{"formula": "gaseous Zr(OMe)4(NHMe2)", "case": "name: (dimethylamine)tetramethoxozirconium", "xc": "ωB97X-D3(BJ)", "maximum O-Zr-O angle [deg]": 118}